First-principles data

Q: What does r²SCAN+rVV10 give for C12H9ClMnN8 [P-1, no. 2]?
A: The E_hull is 337 meV/atom, the cohesion energy is 4.99 eV/atom and the mass density is 1.75 g/cm³.

Q: What does r²SCAN+U give for As1 Fe1 O5 Zn1 [P2_12_12_1, no. 19]?
A: The E(VB) − E(VB−1) in the spin channel of the valence-band maximum is 0.00 eV.

Task: estimate the r²SCAN+U result for Fe1 Mg30 Ni1 O32 [P4/mmm, no. 123].
Answer: electron effective mass along [001] 13 m_e

Q: What does DFT (r2SCAN) give for Sr4AuIn3 [P4/mmm]?
A: The theoretical band gap including spin-orbit coupling is 0.00 eV.

Q: What does r²SCAN + SOC give for alpha-cristobalite-type BeF2?
A: The r2SCAN+SOC band gap is 9.22 eV.

Task: estimate the DFT (r2SCAN) result for Mn1 Ni1 Pd14 [P4/mmm, no. 123].
Answer: site-projected magnetic moment of Mn 4.15 μB and site-projected magnetic moment of Ni 1.17 μB

Q: What does DFT (r2SCAN) give for Al2 As2 O7 Sr1 [R32, no. 155]?
A: The band gap pressure coefficient is -18.6 meV/GPa, the theoretical band gap volume deformation potential is 1.31 eV, the theoretical volume deformation potential of the minimum direct band gap is 0.30 eV and the bulk modulus B is 70.5 GPa.

Q: What does r²SCAN+rVV10 give for Cs12 O7 Pa1 [R-3, no. 148]?
A: The O 2p orbital occupancy per atom is 5.1 and the mean energy of the filled oxygen 2p states measured from the Fermi level is -2.50 eV.

Task: estimate the DFT (r2SCAN) result for Si3 Ti5 [P6_3/mcm, no. 193].
Answer: ρλ figure of merit along the worst transport axis 26.7 ×10⁻¹⁶ Ω m²

Q: What does r²SCAN+rVV10 give for C22H16N2O8 [P-1, no. 2]?
A: The N 2p orbital occupancy per atom is 3.5 and the occupied N 2p band center relative to the valence band maximum is -6.31 eV.

Task: estimate the hybrid DFT (HSE06) result for Br5 K1 Li1 Np1 [C2/c, no. 15].
Answer: theoretical E_g^dir 3.62 eV

Task: estimate the DFT (r2SCAN) result for La1 N3 Ta1 [C2/m, no. 12].
Answer: N 2p orbital occupancy per atom 3.9 and occupied N 2p band center relative to the valence band maximum -3.25 eV

Task: estimate the DFT (r2SCAN) result for Ru6AlSi5 [Immm].
Answer: 450 nm reflectance 40 %, 550 nm reflectance 38 %, 633 nm reflectance 35 % and 650 nm reflectance 34 %

Task: estimate the DFT (r2SCAN) result for B4 Mn1 Mo3 [Pmm2, no. 25].
Answer: C11 569 GPa, C12 158 GPa, C13 168 GPa, C22 506 GPa, C23 182 GPa and C33 524 GPa

Task: estimate the hybrid DFT (HSE06) result for N1 O1 Sr1 Y1 [Pbcm, no. 57].
Answer: theoretical band gap E_g 2.29 eV

Q: What does r²SCAN+rVV10 give for Cr1 Cu1 Te4 [P2/m, no. 10]?
A: The ⟨V_Bader⟩(Cu) is 14.4 Å3, the ⟨V_Bader⟩(Cr) is 12.2 Å3 and the ⟨V_Bader⟩(Te) is 32.6 Å3.

Task: estimate the DFT (r2SCAN) result for Hf1 N4 Sc4 [R-3m, no. 166].
Answer: ρλ figure of merit along the worst transport axis 55.7 ×10⁻¹⁶ Ω m²

Task: estimate the r²SCAN+rVV10 result for C18H34B2FeN2 [P-1].
Answer: average N Bader charge -1.21 e, average H Bader charge -0.04 e, average Fe Bader charge 0.85 e, average B Bader charge 1.97 e and average C Bader charge -0.06 e

Q: What does r²SCAN+rVV10 give for In1 Te1 [R-3m, no. 166]?
A: The In-site V_zz is -11.8 ×10²¹ V/m², the electric field gradient asymmetry η at the indium nucleus is 0.00, the magnitude of the In quadrupole coupling constant is 221 MHz, the highest-frequency In NQR line is 36.8 MHz, the Te-site V_zz is -12.6 ×10²¹ V/m² and the electric field gradient asymmetry η at the tellurium nucleus is 0.00.

Q: What does DFT (r2SCAN) give for Fe2 Ni7 [P-62m, no. 189]?
A: The saturation magnetisation μ_0M_s is 1.26 T and the degree of spin polarisation at the Fermi energy is -63 %.

Q: What does DFT (r2SCAN) give for Nb2 Ru3 V1 [Pmma, no. 51]?
A: The formation energy per atom is -0.28 eV/atom.

Q: What does DFT (r2SCAN) give for Al2 Ba1 Ge2 Li2 [R-3m, no. 166]?
A: The wavelength at the reflectance minimum is 460 nm and the dip reflectance is 49 %.

Q: What does DFT (r2SCAN) give for Ag2 Al1 Zn1 [P4/mmm, no. 123]?
A: The average Ag Bader charge is -0.76 e, the average Zn Bader charge is 0.31 e and the average Al Bader charge is 1.20 e.

Task: estimate the DFT (r2SCAN) result for CaAu6In [Amm2].
Answer: small-sphere absorption in water over the 400–700 nm range 28 μm²/μm³ and small-sphere absorption in water over the 700–1350 nm range 2.1 μm²/μm³